First-principles data

Task: estimate the r²SCAN result for Hg3AsS4Br (P6_3mc, No. 186) (remark: signs depend on the cell's orientation).
Answer: electronic part of the linear electro-optic coefficient r33 0.75 pm/V, electronic part of the linear electro-optic coefficient r51 0.43 pm/V and electronic part of the linear electro-optic coefficient r13 0.28 pm/V

Task: estimate the r²SCAN result for Ba2ZnN2 (I4/mmm, No. 139) (at T = 300 K).
Answer: frequency below which phonons contribute 50% of κL in 100 nm grains 72 cm⁻¹ and frequency below which phonons contribute 90% of κL in 100 nm grains 275 cm⁻¹

Q: What does r²SCAN give for Nb3Al2C (P4132) (at 600 K) (remark: metallic, and in good metals electrons carry most of the heat; the lattice part leaves out scattering by electrons, so may be too high)?
A: The κL is 6.3 W/(m·K), the monoisotopic lattice thermal conductivity is 6.4 W/(m·K), the κ_lat (grain size 100 nm) is 4.4 W/(m·K), the thermal diffusivity α (lattice only) is 2.4 mm²/s, the isochoric heat capacity per unit volume is 2.65 MJ/(m³ K) and the anharmonic phonon line width in % of frequency (heat-capacity-weighted average) is 0.74.

Q: What does HSE06 + SOC give for electron carriers in lithium tantalate (LiTaO3) (Cmcm, No. 63)?
A: The peak relaxation-time-normalized power factor at 300 K is 8.1 ×10¹⁰ W/(m K² s), the peak relaxation-time-normalized power factor at 600 K is 24 ×10¹⁰ W/(m K² s) and the peak relaxation-time-normalized power factor at 900 K is 44 ×10¹⁰ W/(m K² s).